## ZnN6 (space group C2, No. 5), -2.4% (001) biaxial strain, out-of-plane dimension fixed
HSE06 results
calculated VBM–CBM gap: 4.81 eV

## Al4SeS3Cl4 (space group P3m1, No. 156)
r2SCAN+D3(BJ) results
E_form: -1.49 eV/atom

## Al4La3Ge2 (space group P-62m, No. 189)
HSE06 results
density of states within about 0.2 eV of the Fermi energy: 0.264 states/eV per atom

## SnHgAg2STe3 (space group Cm, No. 8)
PBEsol results
frequency of the lowest Γ-point optical mode (negative values denote imaginary frequencies): 22.60 cm⁻¹